{"formula": "interstitial hydrogen near the interface between HfO₂ and Ge(001)", "case": "0.2 Å into the amorphous HfO2 from interface 1, the upper (001) face of Ge against HfO2, bonded to 1 O at charge +1, bonded to 1 O at charge -1", "xc": "HISS", "remark": "one site in one model; includes a wider rearrangement of the stack; the H stays a proton, with its electrons on the stack's own atoms; its depth differs with its charge; the same calculation in HSE06 missed its lab check", "effective electron correlation energy, U_eff, of the defect in charge state 0 [eV]": -0.53}
{"formula": "N on O's site near the interface of amorphous Al2O3 on amorphous InGaZn4O7", "case": "2.3 Å into the amorphous Al2O3 from interface 1, at a site bonded to 4 Al", "xc": "hybrid DFT (HSE06)", "remark": "one site in one model; this method missed its lab check", "effective electron correlation energy, U_eff, of the defect in charge state 0 [eV]": 0.17}
{"formula": "an O vacancy near the interface of HfO2 on GaN(0001)", "case": "4.7 Å into the amorphous HfO2 from interface 2, the N face, (000-1), of GaN against HfO2, at a site bonded to 3 Hf", "xc": "TASK", "remark": "one site in one model; not converged with the cell's size; a lower structure may be missing; the same calculation in HSE06 missed its lab check", "effective electron correlation energy, U_eff, of the defect in charge state +1 [eV]": -0.68}
{"formula": "H interstitial near the interface between Al₂O₃ and As-terminated GaAs(001)", "case": "1.0 Å into the GaAs from interface 2, the lower As-terminated (001) face of GaAs against Al2O3, bonded to 1 As at charge +1, bonded to 1 As at charge -1", "xc": "hybrid DFT (HSE06)", "remark": "one site in one model; this method missed its lab check", "effective electron correlation energy, U_eff, of the defect in charge state 0 [eV]": -0.48}
{"formula": "V_Si near the SiO₂/4H-SiC(11̄00) interface", "case": "1.1 Å into the 4H-SiC from interface 2, at a site bonded to 3 C + 1 O", "xc": "hybrid DFT (HSE06)", "remark": "one site in one model; includes a wider rearrangement of the stack; its rebonding leaves an atom further out short of a bond; not converged with the cell's size; a broken-symmetry spin state; this method missed its lab check", "effective electron correlation energy, U_eff, of the defect in charge state -2 [eV]": 0.58, "effective electron correlation energy, U_eff, of the defect in charge state -3 [eV]": 1.03}
{"formula": "interstitial hydrogen near the interface between amorphous La₂O₃ and the underlying amorphous SiO₂", "case": "5.3 Å into the amorphous La2O3 from interface 2, bonded to 1 O at charge +1, bonded to 3 La at charge -1", "xc": "DFT (r2SCAN)", "remark": "one site in one model; the H stays a proton, with its electrons on the stack's own atoms; not converged with the cell's size; the same calculation in HSE06 missed its lab check", "effective electron correlation energy, U_eff, of the defect in charge state 0 [eV]": -1.91}
{"formula": "an Al vacancy near the interface of SiO2 on the polar faces of Al0.25Ga0.75N", "case": "0.6 Å into the Al0.25Ga0.75N from interface 1, the metal face, (0001), of Al0.25Ga0.75N against SiO2, at a site bonded to 3 N + 1 O", "xc": "hybrid DFT (HSE06)", "remark": "one site in one model; this method missed its lab check", "effective electron correlation energy, U_eff, of the defect in charge state -2 [eV]": 0.79}
{"formula": "interstitial O near the interface of amorphous SiO2 on amorphous InGaZnO4", "case": "1.8 Å into the amorphous InGaZnO4 from interface 1, bonded to 1 In + 1 Si + 1 Zn at charge +2, bonded to 1 In + 1 Si + 1 Zn at charge -2", "xc": "TASK", "remark": "one site in one model; the defect moves or rebonds away from this site; not converged with the cell's size; its depth differs with its charge; the same calculation in HSE06 missed its lab check", "effective electron correlation energy, U_eff, of the defect in charge state +1 [eV]": 0.20}
{"formula": "interstitial O near the interface of amorphous HfO2 on amorphous InGa3Zn2O8", "case": "3.1 Å into the amorphous HfO2 from interface 1, bonded to 1 Hf + 2 O at charge +2, bonded to 4 Hf at charge -2", "xc": "HISS", "remark": "one site in one model; the defect moves or rebonds away from this site; its depth differs with its charge; the same calculation in HSE06 missed its lab check", "effective electron correlation energy, U_eff, of the defect in charge state +1 [eV]": 0.29}
{"formula": "O vacancy near the interface of HfO2/SiO2 on Si(001) (model 2)", "case": "1.1 Å into the amorphous HfO2 from interface 3, the second interface of SiO2 with HfO2, at a site bonded to 2 Hf + 1 Si", "xc": "TASK", "remark": "one site in one model; includes a wider rearrangement of the stack; not converged with the cell's size; a lower structure may be missing; the same calculation in HSE06 missed its lab check", "effective electron correlation energy, U_eff, of the defect in charge state +1 [eV]": -2.75}
{"formula": "missing O atom near the interface of a GeO₂ film on Ge(111)", "case": "0.6 Å into the amorphous GeO2 from interface 1, at a site bonded to 2 Ge", "xc": "TASK", "remark": "one site in one model; not converged with the cell's size; the same calculation in HSE06 missed its lab check", "effective electron correlation energy, U_eff, of the defect in charge state +1 [eV]": -0.94}
{"formula": "oxygen vacancy (V_O) close to the interface between amorphous La₂O₃ and amorphous HfO₂", "case": "0.4 Å into the amorphous HfO2 from interface 2, at a site bonded to 3 Hf + 1 La", "xc": "DFT (r2SCAN)", "remark": "one site in one model; not converged with the cell's size; a lower structure may be missing; the same calculation in HSE06 missed its lab check", "effective electron correlation energy, U_eff, of the defect in charge state +1 [eV]": -0.31}
{"formula": "a Si vacancy near the interface of SiO2 on Si0.75Ge0.25(110) strained to Si", "case": "6.5 Å into the Si0.75Ge0.25 from interface 2, at a site bonded to 2 Ge + 2 Si", "xc": "hybrid DFT (HSE06)", "remark": "one site in one model; a nearby site is lower; a lower state of another sort isn't counted; the defect moves or rebonds away from this site; this method missed its lab check", "effective electron correlation energy, U_eff, of the defect in charge state -2 [eV]": 0.22}
{"formula": "O at an interstitial site in a-InGaZnO₄", "case": "at a site where it rests at charge 0 as a peroxide ion, with O bonded to Ga at 1.88 Å, Zn at 2.07 Å, and O bonded to Zn at 2.00 Å, Zn at 2.22 Å", "xc": "HSE06 (relaxed in HSE06)", "remark": "a learned potential made the glass; not checked against measurements, and a related check on crystals missed; one site in one model; includes a lasting rearrangement of the glass; a lower form of another sort isn't counted", "correlation energy U [eV]": -0.60}
{"formula": "oxygen vacancy near the HfO₂/GaAs(110) interface", "case": "0.8 Å into the amorphous HfO2 from interface 1, the upper (110) face of GaAs against HfO2, at a site bonded to 1 Ga + 2 Hf", "xc": "hybrid DFT (HSE06)", "remark": "one site in one model; not converged with the cell's size; this method missed its lab check", "effective electron correlation energy, U_eff, of the defect in charge state 0 [eV]": 1.43, "effective electron correlation energy, U_eff, of the defect in charge state -1 [eV]": -0.11}